Calculations on the reaction MoCl5 → MoCl4* + Cl* at a full inhibitor layer of acetone (bound by acetone → C3H5O* + ½ H2; 4.6 per nm²) on Mo(110) (clean surface) (1.54 nm² cell) with optB88-vdW//r2SCAN+rVV10 (remark: not checked against measurements; the inhibitors move aside, over an unknown barrier) yield an energy of the adsorbed products relative to the separated reactants of -1.63 eV. Calculations on the decomposition step of surface-bound cyclic C(CHCH)CHCHCHCHCH to cyclic C(CHCH)CCHCHCHCH plus adsorbed H on Ru(101̄5) with optB88-vdW//rev-vdW-DF2 (remark: not checked against measurements) yield a ΔE_r (each adsorbed species calculated separately) of 0.01 eV. Calculations on the reaction [C4H10O2Si]H* + MoO2Cl2 → [C4H10O2Si]MoO2Cl* + HCl at a full inhibitor layer of butyltrihydroxysilane (bound by Si(nBu)(OH)3 + H* → SiC4H11O2* + H2O; 2.8 per nm²), less one molecule per cell, on a-SiO₂ with a surface OH coverage of 4.1 per nm² (1.45 nm² cell) with rev-vdW-DF2//r2SCAN+rVV10 (remark: not checked against measurements; one patch of a glass that a learned potential made; the separated products may be too high; the slab has a lower form) yield a net reaction energy with reactants and products at infinite separation of -0.13 eV. Calculations on the reaction [I]* + Hf(NMe2)4 → NMe2* + [I]Hf(NMe2)3 (Hf(NMe2)4 = tetrakis(dimethylamido)hafnium) at a full inhibitor layer of iodoethane (bound by EtI → C2H4* + I* + ½ H2; 2.7 per nm²) on bare W(110) (1.48 nm² cell) with optB88-vdW//r2SCAN+rVV10 (remark: not checked against measurements) yield an energy of the adsorbed products relative to the separated reactants of -0.39 eV. Calculations on the reaction SiCl3* → SiCl2* + Cl* on Ni-terminated δ-Ni2Si(100) (axes b < a < c) with optB88-vdW//rev-vdW-DF2 (remark: not checked against measurements) yield a ΔE_r (each adsorbed species calculated separately) of -0.08 eV. Calculations on CH₃N(C)CH₂CNCH₂(a) → CH₃N(C)CH₂CNCH(a) + H(a) on the Ni(111) facet with rev-vdW-DF2 (remark: not checked against measurements) yield a ΔE_r (each adsorbed species calculated separately) of -0.07 eV. Calculations on *SiH₂I → *SiH₂ + *I on NiSi₂(111) (Si-terminated) with rev-vdW-DF2 (remark: not checked against measurements) yield a ΔE_r (each adsorbed species calculated separately) of -0.14 eV. Calculations on the reaction Ru(tmm)(CO)3 → Ru(tmm)(CO)2* + CO* (with further changes of bonds; Ru(tmm)(CO)3 = tricarbonyl(trimethylenemethane)ruthenium) on bare (001) face of TiSi₂ in the C54 structure (Strukturbericht notation) (1.57 nm² cell) with r2SCAN+rVV10 (remark: not checked against measurements; other bonds change too; the slab has a lower form) yield an E(adsorbed products) − E(separated reactants), with the surface annealed of -3.96 eV.